First-principles data

Compound	Case	Method	Maximum restoring force on the F atom [eV/Å]	F height change z − z0 at the peak restoring force [Å]	Angle between the flight direction and the surface normal as the F comes clear [°]	E∥ of F as it clears the surface [eV]	Slab kinetic energy as the F atom clears the surface [eV]	max atomic displacement (slab atoms, at the time of F escape) [Å]
(110) surface of aluminum, initially bare, with 13.3 fluorine atoms added per square nanometer	recoil ejection of F from the surface, outward normal impulse on an outermost fluorine atom bound to 1 surface aluminum atom, recoil energy 9.392 eV, one trajectory in a 0.90 nm² simulation cell at 0 K	r2SCAN molecular dynamics	4.10	0.80	28	0.47	0.61	0.65